Simulation summary

[DFT-PBEsol] CuZn2AlSe4 (I-42m): elastic Debye temperature = 285.5 K